1. zirconium ditelluride in No. 194: rev-vdW-DF2 atomic volume 30.7 A^3/atom
2. GeO$_{4}$Ti in No. 65: SCAN calculated energy gap 1.64 eV
3. Ag$_{4}$Ge$_{2}$MnNiS$_{8}$ in No. 38: DFT-HSE06 net magnetization 0.44 μB per atom
4. AlF$_{6}$In$_{2}$ in No. 12: DFT-PBEsol (remark: without LO-TO splitting) highest phonon wavenumber at q = 0 (without LO–TO splitting) 608 cm^-1
5. S$_{5}$SeTeZn$_{7}$ in No. 160, ε_[0001] = +0.5%, uniaxial: DFT-PBEsol (remark: doubtful: the gap is so narrow that the bands may be crossed or inverted) calculated lowest direct band-gap energy E$_{dir}$ 0.128 eV
6. Br$_{2}$CuFeI$_{2}$ in No. 1, biaxially strained by +1% in the (001) plane: DFT-r2SCAN (remark: doubtful) hole effective mass (harmonic mean over directions) 2.497 m_0
7. Ti5WPt4 in P4/mmm: MACE-MPA-0 (machine-learned potential) C$_{44}$ 57.94 GPa, Poisson's ratio from the Hill-averaged bulk and shear moduli 0.372, polycrystalline P-wave velocity 4.434 km s⁻¹, polycrystalline shear wave velocity 2.000 km s⁻¹, Debye temperature derived from elastic moduli 266.9 K
8. C22H14N2 in P21/c, at 4 GPa: HSE06+D3 electron effective mass 1.10 m_0
9. AlFeHfRh in No. 216: DFT-PBEsol ΔH$_{f}$ -0.75 eV atom⁻¹
10. Fe$_{3}$In$_{3}$Mn$_{2}$ in No. 47: PBEsol+DMFT largest persistent d-electron local moment in the paramagnet 3.396 Bohr magnetons, largest instantaneous d-electron local moment 3.571 Bohr magnetons
11. Ni$_{7}$W in No. 225, ε_[111] = +0.8%, uniaxial: MEAM (force field) atomic volume 11.5 A^3/atom
12. lithiotantite (LiO$_{8}$Ta$_{3}$): DFT-PBEsol ΔH$_{f}$ -2.84 eV atom⁻¹
13. Al$_{3}$NiTi in No. 156: SevenNet-l3i5 (machine-learned potential) G$_{H}$ 29.88 GPa, modulus of elasticity (Hill average) 81.20 GPa, C$_{11}$ 135.8 GPa, C$_{12}$ 92.82 GPa, C$_{13}$ 76.70 GPa, C$_{33}$ 109.5 GPa
14. Ag$_{3}$IrSr$_{4}$ in No. 166: DFT-r2SCAN calculated density 6.535 g/cc, average nearest-neighbor distance 3.184 Å, unit-cell edge length a 5.386 Å, lattice constant c 26.28 Å, mean bond length between the Ir site and its 8 nearest neighbours 3.203 Å
15. Ag3HfBr7 in Cm: SevenNet-l3i5 (machine-learned potential) atomic volume 36.7 A^3/atom
16. Ba$_{2}$Mg$_{4}$PdPt in No. 6: DFT-PBEsol calculated energy gap 0.00 eV
17. Cr$_{3}$Re$_{4}$ in No. 139, shear strain of +2.25% between the [100] and [001] directions: MGGAC density of electronic states g(E) within roughly 0.2 eV on either side of the Fermi level 0.911 states/eV per atom
18. BaSc2Te4O12 in P-1, -3.6% uniaxial strain along [100]: LAK atomic volume 17.4 A^3/atom
19. AlFSe in No. 2: HSE06+D3(BJ) atomic volume 18.2 A^3/atom
20. BCCoSc in No. 6, Pm-type order, 100% pairs of dissimilar atoms: DFT-HSE06 density of electronic states g(E) within roughly 0.4 eV on either side of the Fermi level 0.376 states/eV per atom
21. Al$_{4}$CuNiRu$_{2}$ in No. 99: DFT-PBEsol (remark: without LO-TO splitting) highest phonon wavenumber at q = 0 (without LO–TO splitting) 363 cm^-1
22. GaMo in No. 221: r2SCAN-L atomic volume 15.0 A^3/atom
23. CoGe$_{2}$OsY in No. 119: DFT-r2SCAN ΔH$_{f}$ -0.52 eV atom⁻¹
24. ordered PbSn$_{3}$Se$_{3.5}$S$_{0.5}$ in No. 8, biaxially strained by +1% in the (010) plane: DFT-HSE06 calculated lowest direct band-gap energy E$_{dir}$ 1.041 eV